When zinc at the manganese position (Zn_Mn) in Al₂CoIr₂MnTi₂ (P4̄m2, no. 115) (substitution level 1/4) is calculated with HSE, the DOS within ~0.4 eV of EF is 0.189 states/eV per atom, the spin polarization near the Fermi level is 72.08 %, the net spin magnetisation per cell is 7 Bohr magnetons and the largest single-site spin moment (m_max) is 4.044 Bohr magnetons.
We ran GGA-PBEsol on silver at the molybdenum position (Ag_Mo) (site 2 of 3) in Mo₃W₂Nb₂C₇ (P3m1, no. 156) (with 11.1% silver) and found that its DOS within ~0.4 eV of EF is 0.378 states/eV per atom.
We ran r²SCAN on Mo substituting for Fe in FeAl (Pm-3m) (1 in 16) (remark: doubtful) and found that its DOS within ~0.4 eV of EF is 0.721 states/eV per atom, its spin polarization near the Fermi level is -64.65 %, its net spin magnetisation per cell is 19.58 Bohr magnetons and its largest single-site spin moment (m_max) is 2.179 Bohr magnetons.
We ran r²SCAN on platinum at the rhodium position (Pt_Rh) (next to 12 Rh) in RhRu (P3̄m1, no. 164) (with 6.25% platinum) and found that its DOS within ~0.4 eV of EF is 1.171 states/eV per atom.